First-principles data

According to DFT-r2SCAN, PbLaSnF7 (space group Cm) has a computed minimum direct band gap of 4.33 eV.
According to diode avalanche simulation with ionisation coefficients from HSE06-matched PBE bands and PBE phonons, In4AsP3 (thickness 0.5 µm, doping 5e16 cm⁻³) has a breakdown voltage VB of 23.8 V.
At the DFT-r2SCAN level, MgNbN2 (space group I4_1/amd) shows an E_form of -1.25 eV/atom.
According to DFT-r2SCAN, RbKAl2Ge2(0001) surface (space group P-3m1) (another cut) (remark: may be polar) has a surface formation energy of 0.69 J/m2.
At the r2SCAN+rVV10 level, KPtAl(001) surface (space group P4/nmm) shows an E_vac − EF of 2.10 eV.
At the DFT-r2SCAN level, LaLu2Cu3Si3(0001) surface (space group P-6m2) shows an E_vac − EF of 1.94 eV.
At the r2SCAN+rVV10 level, LiInF4(010) surface (space group Pbcn) (against: InP) shows a semilocal IP of 9.48 eV and an electron affinity (semilocal DFT) of 4.30 eV.
According to r2SCAN+rVV10, LiAsF6(0001) surface (space group R-3) has a surface formation energy of 0.37 J/m2.
According to HSE (33% exact exchange), ZnSe grown in a hydrogen ambient (10^0 bar, 550 °C, anion share 0) with N at a doping level of 10^16.5 cm⁻³ and given a post-growth anneal at 550 °C has an acceptor depth of 0.0820 eV.
According to DFT-r2SCAN, K2VO2(PO4) (space group Cc) has a strongest IR peak position of 990 cm-1, an integrated molar absorption coefficient of the strongest IR line of 1026 km/mol per formula unit, a total IR intensity per unit volume of 29.93 km/mol per Å³, a fraction of the total IR intensity in the strongest line of 21 % and an ω_max(Γ) without LO-TO splitting of 1184 cm-1.
According to HSE06+D3, PbSbO3Cl (space group R-3) has a computed minimum direct band gap of 4.12 eV, a crystal density of 5.96 g/cm^3 and a ΔE vs. competing phases of 50 meV/atom.
According to r2SCAN+rVV10, the (100) surface of KTlF2 (space group P21/c) has a surface formation energy of 0.23 J/m2.